First-principles data

With ωB97X-D3(BJ), we obtain for the gas-phase protolysis NbH3Cp2 + HCOOH → NbH3(HCOO)Cp + CpH an activation entropy ΔS‡ at 298 K and 1 bar for the singlet pathway from isolated reactants of -149.1 J/(mol K) and a ΔE_ZPE (singlet TS minus separated reactants) of -12.6 kJ mol⁻¹.

With r2SCAN+rVV10, we obtain for the band of the torsion of CH3 bonded to C (one mode per cell) at the reacting site after the step Ru(dmbd)(CO)3 → Ru(dmbd)(CO)2* + CO* (dmbd = 2,3-dimethylbutadiene) on Mo(110) with no preadsorbed species (computational cell 1.1 nm² in area) (remark: such values missed their lab check in r2SCAN+rVV10; the product may have lower forms) a harmonic frequency ω of 322 cm⁻¹ and a harmonic band position after H → D exchange of 277 cm⁻¹.

With DD-PBE0 on HSE06 geometries, we obtain for an oxygen–yttrium defect pair (O(i)–Y(La)) in hexagonal La2O3 [P-3m1] (charge -1, spin 1/2, about Cs symmetry, nucleus: La with 8 O at 2.37 to 3.21 Å, 2.39 Å from the atom with the most spin, mean of 2 alike) (remark: this charge is never the stable one) a net unpaired spin inside the atomic Voronoi polyhedron of -0.008 electrons.

With G0W0@ωB97X-D3(BJ)//ωB97X-D3(BJ), we obtain for gaseous WCl5(NHtBu) (name: (tert-butylamido)pentachlorotungsten) (remark: not checked against measurements) an ionization energy of occupied level 19, counted from the highest, degenerate levels grouped of 16.6 eV, an ionization energy of occupied level 20, counted from the highest, degenerate levels grouped of 17.0 eV, an ionization energy of occupied level 21, counted from the highest, degenerate levels grouped of 19.3 eV, an ionization energy of occupied level 22, counted from the highest, degenerate levels grouped of 23.1 eV, an ionization energy of occupied level 23, counted from the highest, degenerate levels grouped of 24.4 eV and an ionization energy of occupied level 24, counted from the highest, degenerate levels grouped of 24.5 eV.

With BEEF-vdW on rev-vdW-DF2 geometries, we obtain for an ordered monolayer of the thiol C12H26S (R-SH → RS* + H*, R = dodecyl, H* on a surface anion) on pristine RuO2(110) (2.55 molecules per square nanometre, with 1 in the computational cell) (remark: not checked against measurements; r2SCAN+rVV10's magnetism here may be an artefact; without spin, though the layer may be magnetic) a grafting energy per molecule from the vapour onto the ungrafted surface (favourable when negative) of -2.53 eV.

Calculations on a scandium–lithium defect pair (Sc(Ga)–Li(Ga)) in wurtzite GaN [P6_3mc] (charge -1, spin 1/2, about C1 symmetry, nucleus: Sc with 4 N at 1.99 to 2.11 Å, part of the defect, 4.65 Å from the atom with the most spin) with HSE06 yield a net unpaired spin inside the atomic Voronoi polyhedron of 0.002 electrons, a p-orbital spin population in the atom's PAW sphere of 0.001 electrons and an atomic d spin population ρ_d (PAW sphere) of 0.001 electrons.

Calculations on the band of the bend of CH bonded to two C and Ir (mixed with the C-C stretch of CH bonded to two C and Ir; the highest in wavenumber of 5 such; 2 modes per cell) at the reacting site after the step RuCp2 → Ru(C5H5)* + C5H5* on Ir(111) with no preadsorbed species (computational cell 1.0 nm² in area) with r2SCAN+rVV10 (remark: the product may have lower forms) yield a contribution of the assigned motion to the band of 59 %.

With DD-PBE0 on HSE06 geometries, we obtain for Cd on Ge's site in diamond-cubic Ge [Fd-3m] (at the measured lattice, charge -1, spin 1/2, about Cs symmetry, nucleus: Ge with 4 Ge at 2.45 Å, 3.93 Å from the atom with the most spin, mean of 2 alike) (remark: probably depends on the cell's size; sensitive to the k-mesh; the isotropic part lacks core polarization) an isotropic ⁷³Ge hyperfine constant of -3.42 MHz and a b(⁷³Ge) (hyperfine tensor with A∥ = a + 2b) of -1.88 MHz.

With HSE06 on r2SCAN geometries, we obtain for an O atom (bonded to 2 In and 2 Zn at 1.91 to 2.18 Å) in amorphous indium-zinc oxide (5:1 In:Zn) (pristine structure from quench run 4) (remark: such values missed their lab check; a learned potential made the glass; the sign means little, as η is near 1) a C_Q(¹⁷O) of -2.32 MHz.

With optB88-vdW//rev-vdW-DF2, we obtain for MoBr4 adsorbed on Si-terminated tetragonal MoSi2(112) precovered with 4.0 N(CH3)2 per nm² (slab area 1.24 × 10⁻¹⁴ cm² per cell) (remark: the same calculation in rev-vdW-DF2 missed its lab check on clean surfaces; an adsorbed state may be short-lived) a chemisorption or physisorption energy (negative if bound) of -0.74 eV.

Calculations on magnesium vacancies in MgO [Fm-3m] (defect charge of -2) with r2SCAN + T-matrix (remark: not checked against measurements; the defect's scattering is probably a little low; a charged defect's resonance can depend on the cell's size; the change in the bonds probably reaches beyond the atoms calculated; a lower structure may have been missed; this charge state may not be the stable one) yield a ν_res, lowest resonant scattering frequency of phonons, sharp or broad, from phase shifts of 7.5 THz.

Calculations on a C atom (bonded to 3 H and C; one of 8 alike) of intact adsorbed Hf(OiPr)4 on bare Ru(0001) (coverage 0.63 per nm²) with r2SCAN ΔSCF on r2SCAN+rVV10 geometries (remark: not checked against measurements) yield a core-level C 1s binding-energy shift (relative to C bonded to 3 H and C in gaseous Hf(OiPr)4, after adding the adsorbate-free surface's work function) of -0.63 eV, an initial-state part of the C 1s shift (relative to C bonded to 3 H and C in gaseous Hf(OiPr)4, after adding the adsorbate-free surface's work function) of 1.48 eV and a final-state (screening) part of the C 1s shift (relative to C bonded to 3 H and C in gaseous Hf(OiPr)4, after adding the adsorbate-free surface's work function) of -2.11 eV.

With PW6B95-D3(BJ)//ωB97X-D3(BJ), we obtain for the reactant adduct in the vapor-phase protolysis step AlCl3 + CH3CH2OH → Al(CH3CH2O)Cl2 + HCl (in the singlet electronic state) (remark: not checked against measurements) an enthalpy relative to the separated reactants at 298 K of -135.3 kJ mol⁻¹.

Calculations on a Zn atom (bonded to 4 O at 1.88 to 2.02 Å) in amorphous In-Ga-Zn oxide (In:Ga:Zn = 5:1:6) (defect-free, quenched sample 6) with HSE06 on r2SCAN geometries (remark: such values missed their lab check; a learned potential made the glass) yield a ⁶⁷Zn NQCC (C_Q) of 24.8 MHz.

With HSE06, we obtain for carbon at an interstitial site (C(i)) in corundum (Al2O3) (minimum-energy configuration at every charge state) (remark: a doubtful state; not checked against measurements) a (-1/-2) charge transition level above the VBM of 5.46 eV, a pressure coefficient of ε(-1/-2) − E_V of 13 meV/GPa and a d[E_C − ε(-1/-2)]/dP of 38 meV/GPa.

Calculations on a bilayer of BiTeBr (Br-Bi-Te from the bottom) on BiTeBr (Te-Bi-Br from the bottom) sliding from AbC AcB to AbC BaC stacking (site letters run upward through the stack, cations lowercase and anions uppercase) with optB86b-vdW (remark: the same calculation in r2SCAN+rVV10 missed its lab check; sensitive to the choice of valence shells) yield a shear domain wall width (Frenkel-Kontorova model) of 2.88 nm.

Calculations on substitutional lithium on the silicon site (Li(Si)) in 3C-SiC (300 K, defect conc. 1E20/cm3, q = -1, 2 unpaired e⁻, relaxation-time approx., excl. free-carrier scattering) with PBEsol (partly with r2SCAN force constants) + T-matrix and Boltzmann transport (remark: the same calculation in r2SCAN missed its lab check on dopants that give free carriers; the defect's scattering is probably a little low; leaves out scattering by the defect's spin or reorientation; may not be converged in the phonon mesh; rough, as its electronic state depends on the k-points; sensitive to a small gap between the defect's levels) yield a vibrational frequency below which modes carry 50% of the phonon heat flux of 2.9 THz and a phonon mean free path at 50% cumulative thermal conductivity of 890 nm.

With r2SCAN+rVV10 with HSE06 band edges, we obtain for copper at an interstitial site (Cu(i)) in galena (PbS) [Fm-3m] (each chemical potential set to the energy per atom of the pure element) (remark: a lower state may be missing; not checked against measurements) a formation energy with the Fermi level at midgap of 0.97 eV and a defect charge state q (E_F at midgap) of 1 e.

Calculations on a free-standing (001) film of 6 cation layers cut from antipolar orthorhombic (Pbca) HfO2 (indexed on a 10.0 × 5.2 × 5.0 Å cell, bare, doped with 1 Ti for Hf per 52 Å² cell, dopants in the middle layers) with LDA on r2SCAN+rVV10 geometries (remark: not checked against measurements) yield an energy to dissolve rutile TiO2 in the host and precipitate monoclinic HfO2 of 0.350 eV per Ti and an absolute change in vacuum-level offset upon doping of 0.19 eV.

With r2SCAN, we obtain for an O atom (bonded to 1 Ga and 2 Zn; to 1 In, 1 Ga and 1 Zn without the defect; 2.59 Å from the defect) at an O vacancy (charge +2; the missing O was bonded to 1 In and 3 Zn; nearest metals Zn at 2.0 Å, Zn at 2.0 Å, In at 2.4 Å, Zn at 2.5 Å and Zn at 2.9 Å) in a-InGaZnO (In:Ga:Zn = 1:3:6) (remark: such values missed their lab check; a learned potential made the glass) a C_Q(¹⁷O) of 3.93 MHz and an EFG tensor asymmetry of 0.33.

With HSE06 ΔSCF on r2SCAN geometries, we obtain for an O atom (neighbours Ga at 1.83 Å (which has 4 O), Zn at 2.11 Å (5 O), In at 2.24 Å (6 O), In at 2.33 Å (6 O)) in melt-quenched amorphous InGaZnO4 (quench rate 3 K/ps) (pristine structure from quench run 6) (remark: not checked against measurements; a learned potential made the glass) an E_B(O 1s) − ⟨E_B(O 1s, defect-free film)⟩ of -0.05 eV.

With ωB97M-V/C-PCM//B3LYP-D4, we obtain for the aqueous-phase Si–O bond-breaking reaction between HF and Si(OH)3-OH (6 additional explicit water molecules, 1 M etchant, associative mechanism) (remark: this method missed its lab check; in ωB97M-V/SMD it lies below a neighboring minimum, so is no barrier from that side) a ΔG(separated reactants → TS2) at 25 °C (H transfer) of 37.4 kJ mol⁻¹.

With rev-vdW-DF2, we obtain for the reaction Si2Cl6* → 2 SiCl3* on Ni/Si-terminated NiSi(111) precovered with 7.8 Ni per nm² (slab area 1.16 × 10⁻¹⁴ cm² per cell) (remark: this method missed its lab check on clean surfaces' barriers; an adsorbed state may be short-lived; the path may rise further; only an estimate, as no saddle converged; the top lies below the separated reactants or products) an intrinsic activation energy of the surface step, from the adsorbed reactant of -0.07 eV.

Calculations on an individual cobalt atom adsorbed on the (111) surface of silver under an equibiaxial compressive strain of 1.5% with transition-state theory on RPBE with r2SCAN+rVV10's prefactor (remark: not checked against measurements; only a scale, as the barrier is under 3 kT) yield a per-path rate constant for hopping in the lowest-barrier direction at 25 °C of 3.8e+11 s⁻¹, a per-path rate constant for hopping in the lowest-barrier direction at 100 °C of 5.3e+11 s⁻¹, a per-path rate constant for hopping in the lowest-barrier direction at 250 °C of 7.9e+11 s⁻¹ and a per-path rate constant for hopping in the lowest-barrier direction at 400 °C of 9.8e+11 s⁻¹.